Compound	Space group	Case	Functional	Surface energy [J/m²]
cadmium thioaluminate	I4̄2m	(001) facet	r²SCAN+rVV10	0.79